NiAl (CsCl prototype), Σ3 (112)[1-10] symmetric tilt grain boundary, Mn on Ni site, Ni-site substitution, d = 2.4 Å from the GB plane, GB area per solute 0.80 nm²; r2SCAN meta-GGA (remark: not checked against measurements); segregation energy from a substitutional site in bulk NiAl (negative if bound): -0.04 eV